layered hexagonal (held flat) Al0.67Sc0.33N with C on 4.17% of the anion sites and O on 4.17% of the anion sites, stress-free, one quasi-random Al32Sc16C2N44O2 cell
functional: HSE06 on r²SCAN+rVV10 geometries
remark: this method missed its lab check
calculated band gap (counting any defect levels): 2.34 eV

free-standing (001) slab of tetragonal (P42/nmc) Hf$_{0.5}$Zr$_{0.5}$O$_{2}$ with 6 cation layers, indexed on a 3.6 × 3.6 × 5.2 Å cell, Hf and Zr in alternate planes, with 1 HF taken up on each face per 26 Å² cell
functional: LDA on r²SCAN+rVV10 geometries
remark: not checked against measurements; the film left that phase as it relaxed, and what it became depends on the search
slab energy in excess of the bulk crystal and free HF at 0 K, divided by the total area of both surfaces: -0.169 J m-2
E$_{form}$ from bulk monoclinic P21/c and free molecular HF at 0 K: 39.6 meV per cation

diamond-cubic Ge [Fd-3m], Ga on Ge's site next to Ga on Ge's site, net spin 1 μB at charge -1 and 0 μB at charge -2
functional: DFT-HSE06
remark: the pair isn't bound at some charges; the carrier changes its orbital on the way; from an extrapolated curve; such barriers missed their lab check, and real ones can be far lower
classical electron-capture energy barrier from the crossing of the configuration-coordinate curves, initial charge -1: 0.19 eV
Marcus barrier for electron capture in charge state -1: 0.34 eV
Marcus activation energy for hole capture by the defect in charge state -2: 0.01 eV

Pt(CH$_{2}$)(CH$_{3}$)(CO)$_{2}$* → Pt(CH$_{3}$)(CO)$_{2}$* + CH$_{2}$* on Pt(111)
functional: harmonic transition-state theory on optB88-vdW//rev-vdW-DF2
remark: the same calculation in rev-vdW-DF2 missed its lab check on barriers; a bond is so stretched that an adsorbate may be little more than its pieces; a ligand is bound by another atom than usual; the barrier may be far too high, as the path may not begin at the reactant's lowest pose
base-10 logarithm of the forward reaction rate constant in s⁻¹ at 200 °C: 7.0
base-10 logarithm of the forward reaction rate constant in s⁻¹ at 300 °C: 8.2
base-10 logarithm of the forward reaction rate constant in s⁻¹ at 400 °C: 9.0

monoclinic Ga$_{2}$O$_{3}$, Fe-Zr pair (Fe$_{Ga}$–Zr$_{Ga}$), charge +1, spin 5/2, on the Ga site with 6 O at a mean 2.00 Å and the Ga site with 6 O at a mean 2.00 Å, about C1 symmetry, nucleus: Zr with 6 O at 2.01 to 2.17 Å, part of the defect, 3.13 Å from the atom with the most spin
functional: DD-PBE0 on HSE06 geometries
remark: hardly checked against measurements for such a metal; the isotropic part is numerically unsure by about 3 MHz; the isotropic part lacks core polarization
⁹¹Zr Fermi contact term A$_{iso}$: -1.18 MHz

baddeleyite-type HfO$_{2}$, Ba-H pair (Ba$_{Hf}$–H$_{i}$), net spin 1 μB at charge -2 and 0 μB at charge -3
functional: HISS
remark: one charge is never the lowest (negative U); one vibration describes it poorly; such values missed their lab check
Huang–Rhys factor S for relaxation in charge state -2 from the geometry of charge state -3: 69
energy of the effective phonon mode at charge -2, 1D configuration coordinate for the -2/-3 transition: 21 meV
Huang–Rhys factor S for relaxation in charge state -3 from the geometry of charge state -2: 71
energy of the effective phonon mode at charge -3, 1D configuration coordinate for the -2/-3 transition: 30 meV
emission linewidth at 0 K for electron capture by the -2 charge state: 0.55 eV

splitting of chemisorbed AlHCl2 into adsorbed AlCl2 and a hydrogen adatom on Al-terminated Ni2Al3(10-11)
functional: harmonic transition-state theory on optB88-vdW//rev-vdW-DF2
remark: the same calculation in rev-vdW-DF2 missed its lab check on barriers
base-10 logarithm of the forward reaction rate constant in s⁻¹ at 200 °C: 7.8
base-10 logarithm of the forward reaction rate constant in s⁻¹ at 300 °C: 8.8
base-10 logarithm of the forward reaction rate constant in s⁻¹ at 400 °C: 9.4
lg(k$_{rev}$/s⁻¹) at 300 °C, site-normalised, unit coverages: 10.1
log10 of the reaction probability per incident gas molecule at 300 °C: 0.0

solid Gd(C10H10F7O2)3(bipy) (C10H10F7O2 has SMILES CC(C)(C)C(=O)C=C([O-])C(F)(F)C(F)(F)C(F)(F)F), molecular crystal, space group P21/c, 4 formula units per primitive cell, hypothetical packing copied from the Dy analogue
functional: PBE0-D4//rev-vdW-DF2
remark: the same calculation in rev-vdW-DF2 missed its lab check on differences between like compounds
static-lattice sublimation energy: 160.2 kJ mol⁻¹
ΔH$_{sub}$(298 K) estimated as ΔE$_{static}$ − 2RT: 155.3 kJ mol⁻¹
D4 contribution to ΔE$_{sub}$ (static): 178.5 kJ mol⁻¹

hydroxylated α-Al2O3(0001), with 15.3 bridging OH per nm², band of the skeletal bend at C bonded to three C and Ru (the lower in wavenumber of 2 such; one mode per cell) at the reacting site after the step Ru(dmbd)(CO)3 → Ru(dmbd)(CO)2* + CO (dmbd = 2,3-dimethylbutadiene), 1.4 nm² cell
functional: r²SCAN+rVV10
remark: such values missed their lab check in r2SCAN+rVV10; the product may have lower forms
harmonic vibrational wavenumber ν̃: 453 cm-1
harmonic wavenumber ν̃ of the deuterated analogue (D instead of H): 407 cm-1

amorphous In-Zn oxide (In:Zn = 1:2), O atom (bonded to 2 In and 2 Zn; 3.84 Å from the defect) at an O vacancy holding one H (charge +1; as H on metal; the missing O was bonded to 2 In and 2 Zn; nearest metals Zn at 1.9 Å, In at 2.1 Å, In at 2.2 Å, Zn at 2.7 Å and Zn at 3.4 Å)
functional: LAK on r²SCAN geometries
remark: such values missed their lab check; a learned potential made the glass; includes a lasting rearrangement of the glass
C_Q (e²qQ/h) of ¹⁷O: 1.49 MHz

F interstitial in a TiN(001)/monoclinic HfO$_{2}$(010)/TiN(001) stack containing 7.5 additional O per nm², 2.4 Å inside the electrode from interface 1, 9.4×10¹³ per cm²
functional: DFT-PBEsol
remark: one site in one model; the defect moves or rebonds away from this site; includes a wider rearrangement of the stack; only its sign was checked against measurements
electron Schottky barrier shift (positive if the effective work function rises): 0.02 eV

second intermediate in the aqueous cleavage of the Si-Si bond of SiH2-Si on an edge of a ten-atom cage cut from silicon and capped with H, as on a (100) face (a cluster model of silicon) by HF2⁻ with NH4⁺, 3 further explicit waters, etchant at 1 mol/L, its parts already together, associative path; at this point: with the bond broken and a new group on the center
functional: ωB97M-V/SMD//B3LYP-D4
intrinsic atomic orbital partial charge on the central silicon atom: 0.93 e
leaving-silicon IAO charge: -0.39 e
WBI of the newly formed Si–F bond: 0.59